According to optB88-vdW, manganese monosilicide (MnSi) (No. 221) has an E_form of -0.20 eV/atom. Measurements on MnSi (P213) find a formation enthalpy of -60.7 kJ/mol (298 K).
According to PET-MAD-S 1.6+D3(BJ) (machine-learned potential), Be2PN3 (Cmc21) has an E_form of -1.25 eV/atom.
According to rVV10, V6IrGe (Pm-3) has an E_form of -0.35 eV/atom.
According to r2SCAN meta-GGA, WMo2S5Te (No. 156) (remark: doubtful: it includes the strain energy of another functional's geometry) has an E_form of -0.82 eV/atom.
At the r2SCAN+D3(BJ)-ATM level, ordered In0.6Al0.4As (No. 160) (remark: doubtful: it includes the strain energy of another functional's geometry) shows an E_form of -0.44 eV/atom.
According to DFT (PBEsol), LiAgGa2S4 (I-4) has an E_form of -0.79 eV/atom.
At the WC level, Cu2GaScTe4 (No. 82) (remark: doubtful: it includes the strain energy of another functional's geometry) shows an E_form of -0.31 eV/atom.
According to DFT (PBEsol), CsRbSn2F6 (No. 38) has an E_form of -2.51 eV/atom.